Compound  Symmetry  Method  Result  measured
cristobalite-type boron orthophosphate  -  PBE0  calculated least direct gap 10.40 eV; density 2.74 g/cm³  density 2.76 g/cm³ (high-cristobalite type, flotation)
AlB3C3  Pnma  HSE06 hybrid DFT  calculated least direct gap 1.87 eV  -
Cs₂K₂LiInSn₃  No. 1  HSE06 hybrid DFT  calculated least direct gap 0.97 eV; calculated band gap with spin-orbit coupling 0.79 eV  -
TiV2O4  Pnma  r2SCAN+U  calculated least direct gap 1.37 eV  -